Calculations on Cl substituting for Si at the coincidence interface of tetragonal WSi2(110) with Ti-terminated TiN(111) (one solute atom per 0.71 nm², matched at 4:9 surface cells, rotated by 0.2°, TiN strained by 1.2% and 0.4%) with DFT (r2SCAN) (remark: not checked against measurements; an idealized interface, with no sites tried inside the TiN; the conductor would break within itself first) yield a surface segregation energy from a substitutional site in bulk WSi2 to the TiN fracture surface (negative if favorable) of -6.79 eV.